Formula & Space group & System & Functional & Remark & Result & lab value \\
\hline
PtZrS3Se & Pm & - & HLE16 & - & hole eff. mass (directional harmonic avg.) 1.254 m₀; median of the optical transition energies 2.980 eV & - \\
NaMg4PAs2 & P4/mmm & - & HSE06 & doubtful & hole eff. mass (directional harmonic avg.) 0.491 m₀ & - \\
W5Ti2 & Fmmm & - & PET-OMat-S (machine-learned potential) & - & K0 224 GPa & - \\
Zn4BeMgS6 & Cm & +2% axial strain in the [100] direction & PET-OMat-S (machine-learned potential) & - & atomic volume 20 Å^3/atom & - \\
Mg7S2Se2Te3 & R3m & -2.25% (11-20) biaxial strain, out-of-plane dimension fixed & PBEsol & - & calculated min. direct gap 1.388 eV & - \\
InGaAlN3 & Pmm2 & Pmm2 order with 60% unlike pairs & r2SCAN & - & a 3.257 angstrom; b 3.257 angstrom; c-axis length 13.95 angstrom; mass density 5.690 g/cm^3; average nearest-neighbor distance ⟨dNN⟩ 1.966 angstrom & - \\
MoZrSi2C4 & P3m1 & P3m1-type order, 30% pairs of dissimilar atoms & PET-MAD-S 1.6 (machine-learned potential) & - & atomic volume 12 Å^3/atom & - \\
VMnFeMg & P4/nmm & - & PET-OMat-S (machine-learned potential) & - & energy relative to the ordered F-43m structure -91.59 meV per atom & - \\
TiPbAs2O8 & C2/m & ε_biax = +4.5% in the (010) plane & MGGAC & - & electron effective mass m* 1.61 m₀ & - \\
B2 germanium telluride & - & - & HSE06 & - & calculated E_gap 0.0 eV & GeTe (R3m): optical gap = 0.5 eV \\
tantalum digermanide (TaGe2) & Pnma & - & PBEsol & - & K0 156 GPa & - \\
Mg3S2Te & P63mc & - & CAM-B3LYP & - & calculated min. direct gap 4.983 eV & - \\
LiAg2 & Fd-3m & - & PBEsol & - & D(E) averaged from about 0.2 eV below to about 0.2 eV above EF 0.315 states/eV per atom; Voigt–Reuss–Hill shear modulus 28.19 GPa; VRH Young's modulus 74.10 GPa; c11 90.78 GPa; c12 54.24 GPa; c44 37.71 GPa & - \\
BAl3P4 & Amm2 & - & HSE06 & - & mass density 2.470 g/cm^3; average nearest-neighbor distance ⟨dNN⟩ 2.180 angstrom; a 3.685 angstrom; b 7.431 angstrom; c-axis length 10.59 angstrom; average of the 4 shortest interatomic distances from the B site 2.109 angstrom & - \\
InGa3Al3As7 & R3m & -0.75% biaxial strain in the (0001) plane & r2SCAN & - & hole eff. mass (directional harmonic avg.) 0.250 m₀; strain energy per atom 1.351 meV per atom; direction-averaged in-plane stress σip (positive for tension) -1.239 GPa & - \\
HfNbCrN3 & C2/m & - & PET-OMat-S (machine-learned potential) & not the ground state & atomic volume 11 Å^3/atom & - \\
C6H6N4O2 & P-1 & at 2 GPa & r2SCAN+D3(BJ) & - & electron effective mass m* 2.38 m₀ & - \\
HfZr3Ti3Al & P3m1 & - & OFR2 & doubtful: it includes the strain energy of another functional's geometry & formation energy from the elements -0.1 eV/atom & - \\
MnN2Se2 & P-3m1 & +3% (0001) biaxial strain, out-of-plane dimension fixed & r2SCAN+rVV10 & - & total magnetic moment per atom 0.6 μ_B/atom & - \\
Al5CoRu5Nb & I-4m2 & under 6 GPa & HSE12s & - & atomic volume 13 Å^3/atom & - \\
dizirconium silicide (Zr2Si) & P4/nmm & - & WC & - & calculated E_gap 0.0 eV & Zr2Si (tetragonal, I4/mcm): band gap = 0 eV (metallic, no gap) \\
BaNiGe3 & I4mm & - & MACE-MPA-0 (machine-learned potential) & without LO-TO splitting & maximum zone-center phonon frequency (no LO-TO splitting) 194 cm⁻¹ & - \\
InBi4Se7 & P-3m1 & - & rVV10 & - & c44 22.00 GPa; Poisson's ratio (Voigt–Reuss–Hill average) 0.308 & - \\
Al2PtTa4Nb & Pm & - & PET-OMAD-S (machine-learned potential) & - & K0 179 GPa & - \\
Ir2MnZn5 & I4/mmm & - & vdW-DF-C09 & - & total magnetic moment per atom 0.4 μ_B/atom & - \\
In2BAl2N5 & I-4m2 & - & PBEsol & doubtful & hole eff. mass (directional harmonic avg.) 0.430 m₀ & - \\
CuAg2PS4 & I-42m & - & r2SCAN & - & electron effective mass m* 0.24 m₀ & - \\
AlBi2S4Cl & C2/m & under 1.5 GPa & HSE06 & - & a 11.96 angstrom; b 3.741 angstrom; c-axis length 9.085 angstrom; mass density 5.643 g/cm^3; average nearest-neighbor distance ⟨dNN⟩ 2.548 angstrom; average of the 6 shortest interatomic distances from the Al site 2.445 angstrom & - \\
V2MnCaK2O8 & P-3m1 & - & PET-OMat-S (machine-learned potential) & - & minimum optical phonon frequency ω_min at the Γ point (imaginary modes negative) -54.49 cm⁻¹ & - \\
Ni3Mo7 & C2/m & in the Fe7Ni3 lattice & HSE06 & - & calculated E_gap 0.0 eV & - \\
AlScCl6 & - & isolated sheet, +1.5% in-plane biaxial strain & LDA & - & electron effective mass m* 1.59 m₀ & - \\
zinc-blende mercury telluride & - & - & RPA@r2SCAN & doubtful: it includes the strain energy of another functional's geometry & relative energy E_rel (reference: P63/mmc structure) -158.8 meV per atom & - \\